Simulation summary

Task: estimate the PBEsol result for intermetallic Co4CuGa5 [P4/mmm] (remark: without LO-TO splitting).
Answer: top optical phonon 256 cm⁻¹

Task: estimate the PBEsol result for calcium gold tin germanide (Ca3AuSn3Ge2) [P-62m] (remark: without LO-TO splitting).
Answer: top optical phonon 182 cm⁻¹